Simulation summary

Compound  Space group  Case  Theory  Remark  Result
monoclinic hafnium(IV) oxide  No. 14  molybdenum substituting for hafnium, charge +1, spin 1/2, about C1 symmetry, nucleus: O with 1 Mo at 2.09 Å and 3 Hf at 2.19 to 2.30 Å, 2.09 Å from the atom with the most spin  PBEsol on HSE06 geometries  -  isotropic part of the ¹⁷O hyperfine tensor 1.02 MHz; anisotropic ¹⁷O hyperfine coupling constant b (A∥ = a + 2b) -5.69 MHz; oxygen-17 quadrupole coupling constant (QCC) -2.66 MHz; spin density integrated over the atom's Voronoi cell 0.038 electrons
Al at the grain boundary of a Σ5 (001) twist bicrystal of fcc Rh  -  1.38 solute atoms/nm²  r²SCAN  this method missed its lab check  segregation energy at the most favorable segregation site, referenced to the lowest-energy bulk Rh site (negative means segregation is favorable) -0.13 eV
wurtzite AlN co-doped with Ca (16.7% of cation sites) and Sn (16.7% of cation sites)  -  zero stress, single Al32Ca8Sn8N48 SQS, monodomain state  HSE06  the same calculation in r2SCAN+rVV10 missed its lab check  d33 7.8 pm/V; d31 -3.5 pm/V; d15 -4.5 pm/V; d33,f with in-plane substrate clamping, along c 5.08 pm/V
addition reaction OsO4 + HCHO → OsO2(HCOO)(OH) in the gas phase  -  -  transition-state theory with Eckart tunneling on ωB97M-V//ωB97X-D3(BJ)  not checked against measurements; may be far slower at low pressure  log₁₀ reaction probability per collision (100 °C, high-pressure limit) -18.6; log₁₀ reaction probability per collision (200 °C, high-pressure limit) -15.6; log₁₀ reaction probability per collision (300 °C, high-pressure limit) -13.6; log₁₀ reaction probability per collision (400 °C, high-pressure limit) -12.1
interstitial H at the Σ5 (310)[001] symmetric tilt grain boundary in θ-CuAl2  -  lowest-energy site, one solute atom per 0.91 nm²  r²SCAN  -  d_min(H-Al) at the H solute 1.71 Å; net atomic charge of the H solute (Bader) -0.90 e; hydrogen solute atomic volume from Voronoi analysis 12.0 Å^3
perovskite-phase KTaO3  -  (001) film at +1% biaxial strain, space group Amm2  DD-PBE0 on r²SCAN+rVV10 geometries  not checked against measurements  calculated band gap 3.9 eV
the reaction Ti(CH3CH(CH3)O)(NH)* → Ti(CH3CH(CH3)O)N* + H* on N/Ti-terminated TiN(100)  -  -  r²SCAN+rVV10//rev-vdW-DF2  the same calculation in rev-vdW-DF2 missed its lab check; the barrier may be too low, as DFT didn't follow the whole path  Ea from the adsorbed reactant 0.98 eV
InGaZnO4 in a low-density amorphous state at 5.24 g/cm³  -  O atom (bonded to 1 In and 2 Zn; to 1 In, 1 Ga and 2 Zn without the defect; 2.93 Å from the defect) at interstitial H (charge -1; as H on metal; nearest metals Ga at 1.5 Å, Zn at 2.7 Å, Ga at 2.8 Å, Ga at 3.0 Å and In at 3.0 Å)  LAK on r²SCAN geometries  such values missed their lab check; a learned potential made the glass; usually not the lowest form at this charge  ¹⁷O QCC (C_Q) 2.48 MHz
short-circuited W(110)/Pca2_1-Hf0.5Zr0.5O2(001)/W(110) heterostructure  -  8 cation planes thick, ordered alloy, bcc W strained to fit the film, abrupt single-domain model, polarization counted from cubic fluorite, with 1/2 O removed and 1/2 N added for each outermost cation at its top interface, polarized away from the top interface, at the interface that the polarization points away from  r²SCAN+rVV10  not checked against measurements  interlayer spacing between the last cation layer of the film and the first electrode layer 2.83 Å; electrode rumpling (first atomic layer) 0.26 Å; areal Bader charge density of the nearer half of the electrode 4.20 e/nm²; avg. Bader charge, outermost film N -1.51 e; avg. Bader charge, outermost film O -1.24 e; Δz_max of the film's N beyond its outermost cations 1.49 Å
amorphous In-Ga-Zn-O (In:Ga:Zn = 1:3:2)  -  Ga atom (bonded to 4 O and 1 H; to 4 O without the defect; 1.96 Å from the defect) at an O vacancy holding one H (charge -1; as H on metal; the missing O was bonded to 2 Ga and 1 Zn; nearest metals Zn at 1.9 Å, Ga at 2.0 Å, Ga at 2.7 Å, Ga at 3.2 Å and In at 3.4 Å)  LAK on r²SCAN geometries  such values missed their lab check; a learned potential made the glass; metals trap two of the electrons, and in HSE06 such forms are almost never as stable as charge +1  ⁷¹Ga NMR quadrupolar coupling parameter C_Q -18.8 MHz
isolated Ni⁰–Os⁰ atom pair  -  most stable electronic state found, E = 0 for the dissociated atoms  scalar-relativistic ωB97M-V  not checked against measurements; lacks spin-orbit coupling, which matters here  interaction energy at a separation of 1 Å 141.6 eV; interaction energy at a separation of 1.1 Å 84.70 eV; interaction energy at a separation of 1.2 Å 50.78 eV; interaction energy at a separation of 1.3 Å 30.40 eV; interaction energy at a separation of 1.4 Å 18.07 eV; interaction energy at a separation of 1.5 Å 10.57 eV
gas-phase reaction GaMe2(SiMe3) → GaMe2 + SiMe3  -  -  a collision-limit estimate on ωB97M-V//PBE0-D3(BJ)  not checked against measurements  log10(k∞,max/s⁻¹) at 200 °C -13.9; log10(k∞,max/s⁻¹) at 300 °C -8.3; log10(k∞,max/s⁻¹) at 400 °C -4.4
the reaction (Cp)* → cyclo[CCHCHCHCH]* + H* on Ni-terminated δ-Ni2Si(100) (axes b < a < c)  -  -  harmonic transition-state theory on RPBE//rev-vdW-DF2  -  log10 of the forward rate coefficient in s⁻¹ at 200 °C 2.1; log10 of the forward rate coefficient in s⁻¹ at 300 °C 3.9; log10 of the forward rate coefficient in s⁻¹ at 400 °C 5.2; log10 of the reverse rate coefficient in s⁻¹ per surface site at 300 °C, for unit coverages of the reacting species 9.2
rhodium aluminide  No. 221  isolated 0.63 nm thick (110) slab, thickness: 3 atomic layers, top-side adsorbate: ordered F at 8 atoms/nm², temperature: 300 K, transport direction: [1-10]  r²SCAN  not checked against measurements  width-normalized ballistic conductance at ΔEF = -0.2 eV 3.31 G₀/nm; width-normalized ballistic conductance at ΔEF = -0.1 eV 3.00 G₀/nm; width-normalized ballistic conductance at ΔEF = +0.1 eV 3.08 G₀/nm; width-normalized ballistic conductance at ΔEF = +0.2 eV 2.89 G₀/nm
4H-carborundum  No. 186  carbon monovacancy (V_C), 4H polytype, C(h) site, q = +2, no phonon-carrier scattering, defect concentration 1×10²⁰ cm⁻³, T = 300 K, RTA  HSE06 (partly with r²SCAN force constants) + T-matrix and Boltzmann transport  the same calculation in r2SCAN missed its lab check on dopants that give free carriers; the defect's scattering is probably a little low; from a small supercell, whose images affect the defect strongly; a lower structure may have been missed; this charge state may not be the stable one  frequency below which phonons carry 50% of the heat 2.6 THz; phonon mean free path at 50% cumulative thermal conductivity 1700 nm
Ta(CH3O)5* + H* -> Ta(CH3O)4* + CH3OH* step on the Al-terminated Al3Ta(110) slab  -  -  optB88-vdW//rev-vdW-DF2  this method puts whole depositions too far uphill  reaction energy at infinite separation of the adsorbed species 0.75 eV
thermal ALD of IrSi on Si-terminated IrSi(011) (axes b < a < c) from Ir(acac)3, then SiCl4, then H2  -  doses: 10 Pa for 2 s then 100 Pa for 10 s then 100 Pa for 10 s, with 5 s purges, acac: acetylacetonate  a mean-field microkinetic model on r²SCAN+rVV10//rev-vdW-DF2 (worse than guessing on published processes)  this model missed its lab check; growth from the precursor alone may be false; the model has no sink for the precursor's carbon, so any that stays limits growth; no growth of IrSi, with solid SiO2 favoured; that may be false, as this functional puts deposition too far uphill; not yet steady  net growth per cycle (GPC) of Ir at 200 °C 0.019 atoms/nm²; net growth per cycle (GPC) of Si at 200 °C 0.00 atoms/nm²
adsorbed CO on the Si-terminated (112) surface of tetragonal MoSi2  -  lateral cell area: 1.24 nm²  RPBE//rev-vdW-DF2  not checked against measurements  coverage-averaged adsorption energy at 0.8/nm², per adsorbate, negative when stable -0.33 eV
COOH* → CO* + OH* on Mo(110)  -  -  RPBE//rev-vdW-DF2  not checked against measurements  reaction energy at infinite separation of the adsorbed species -1.15 eV
the gas-phase dissociative electron attachment e⁻ + Sr(allyl)2 → Sr(allyl) + allyl⁻  -  -  B2GP-PLYP-D3(BJ)//ωB97X-D3(BJ)  not checked against measurements  0 K thermochemical threshold energy 1.96 eV
gas-phase reaction Ta(NMe2) → Ta + NMe2  -  -  CCSD(T)//PBE0-D3(BJ)  not checked against measurements; spin-orbit coupling is treated only roughly; the program warned about an electronic state  bond dissociation enthalpy (BDE) at 298 K 305.7 kJ/mol
bare Cu(100)  -  ordered monolayer of the phosphonic acid C4H11O3P (R-PO(OH)2 → RPO3* + H2, R = butyl), 5.26 molecules per nm², 2 per cell  r²SCAN+rVV10 on rev-vdW-DF2 geometries  this kind of calculation missed its lab check; such changes were mostly too negative  work function shift ΔΦ on coating 0.50 eV
Zr4Al3  No. 191  missing aluminum atom  PBEsol + dilute-defect thermodynamics with r²SCAN vibrations  the same calculation in r2SCAN missed its lab check on diffusion in compounds  log10 ceq (per lattice site) at 400 °C, stoichiometric composition -15.2; log10 ceq (per lattice site) at 400 °C, Al-rich by 0.2 at.% -19.1; log10 ceq (per lattice site) at 400 °C, Zr-rich by 0.2 at.% -11.2
2H-tungsten(IV) selenide  -  hydrogen–vacancy defect pair (H_{i}–V_{Se}), 2H polytype, at the measured lattice, charge +1, C3v symmetry, local vibrational mode: the highest of 2  PBEsol  -  ω_harm 1004 cm^-1
8-formula-unit anatase TiO2 cell containing 1 Dy_Ti and 1 F_O  -  most stable configuration found, fully relaxed cell, monoclinic Cm, parent anatase axes with a ≤ b, monodomain, constant strain, T = 0 K  PBEsol  the same calculation in r2SCAN+rVV10 missed its lab check; the anatase cell is probably only metastable; the cell is polar, so this may be a frozen ferroelectric's response  dielectric constant along b between fields of ±1 MV/cm 120; induced dielectric polarization P_ind (E ∥ b, 1 MV/cm) 10.56 μC/cm²; stored energy density ∫E dP from 0 to 1 MV/cm along b 3.99 J/cm³
SrVO3(001)/wz-AlN(0001)/SrVO3(001) heterostructure in short circuit with SrO electrode termination at both interfaces  -  8 cation planes thick, cubic perovskite SrVO3 strained to fit the film, single domain  RPBE on r²SCAN+rVV10 geometries  the same calculation in r2SCAN+rVV10 missed its lab check; an electrode reconstructed; an interface reacted; sensitive to spin; a band edge is near the Fermi level in r2SCAN+rVV10, so carriers may spill into the film; includes any change in the interface's bonding  ΔΦB for electrons (P away from electrode − P toward electrode) 4.06 eV
amorphous Si3N4 with 4.3×10¹⁴ cm⁻² NH2 and 4.3×10¹⁴ cm⁻² NH  -  reaction [C5H7O2]* + HfCl4 → Cl* + [C5H7O2]HfCl3 at a full inhibitor layer of acetylacetone (enol) (bound by Hacac + NH2* → C5H7O2* + NH3; 3.4 per nm²), slab cell with a surface area of 1.16 nm²  rev-vdW-DF2//r²SCAN+rVV10  not checked against measurements; its edge-sharing tetrahedra may be unusually reactive; one patch of a glass that a learned potential made; the slab has a lower form  ΔETS (vs. separated reactants) 1.84 eV; ΔE‡ (from the adsorbed state) 3.13 eV; reaction energy from the separated reactants to the adsorbed products -1.62 eV; net reaction energy with reactants and products at infinite separation -0.50 eV
Ge–Si oxidation by H2O2(aq) in SiGe modeled as the Ge(SiH3)(OH)2-SiH3 cluster  -  no further explicit waters, etchant at 1 mol/L, one-step oxidation  DLPNO-CCSD(T)/CBS//B3LYP-D4 plus ωB97M-V/SMD solvation  this method missed its lab check; B3LYP-D4 and ωB97M-V disagree, so the saddle may be misplaced; a lower path may exist; ωB97M-V's barriers for Ge and SiGe are far above those from measured etch rates  Gibbs energy of activation at 25 °C taken as the largest increase from the reactants or any preceding minimum 135.4 kJ/mol; base-10 logarithm of the per-bond Eyring rate in s⁻¹ at 25 °C and an etchant concentration of 1 mol L⁻¹ -10.9
cyclo[C(CH(CH2)2)CHCC(CH3)(O)CHCH]_ad + O_ad → cyclo[C(CH(CH2)2)CCHC(CH3)(O)CCH]_ad + OH_ad on the (10-15) surface of Ru  -  -  rev-vdW-DF2  this method missed its lab check  activation barrier from reactants adsorbed at infinite separation 1.42 eV
(O2)_i in a-InZnO (In:Zn = 5:1)  -  charge 0, as a triplet O2 molecule, with O bonded to In at 2.65 Å, and O bonded to In at 2.54 Å  r²SCAN  a learned potential made the glass  oxygen–oxygen bond length 1.224 Å; highest local vibrational mode frequency of the defect (harmonic, frozen host) 1419 cm^-1; average net Bader charge on that O -0.12 e
In-Zn-O in the amorphous phase (In:Zn at. ratio 1:1)  -  O atom (bonded to 1 In and 2 Zn; 2.88 Å from the defect) at interstitial H (charge +1; as a hydroxyl; nearest metals Zn at 2.5 Å, Zn at 2.5 Å, In at 2.8 Å, In at 2.9 Å and In at 3.1 Å)  HSE06 on r²SCAN geometries  such values missed their lab check; a learned potential made the glass  ¹⁷O QCC (C_Q) 4.58 MHz
Cu_Si substitutional defect at the (112) symmetric [1-10]-tilt grain boundary in C11b WSi2  -  one segregated atom for every 0.82 nm² of boundary  RPBE  not checked against measurements  solute-induced change in the work of separation per solute atom in the Rice-Wang model, lowest-energy site on either fracture surface (negative = embrittling) 0.60 eV